compound; system; theory; remark; E_peak (O K-edge XAS, peak 5 of 6) [eV]; E_peak (O K-edge XAS, peak 6 of 6) [eV]
low-density amorphous InGaZnO4 (5.53 g/cm³); O atom (neighbours Ga at 1.84 Å (which has 5 O), In at 2.10 Å (5 O), In at 2.15 Å (6 O)), defect-free, melt-quenched sample 2, broadened by 1 eV, energy scale aligned to the experimental peak of ZnO; r2SCAN with half a core hole; "such values missed their lab check; a learned potential made the glass"; 542.9; 547.0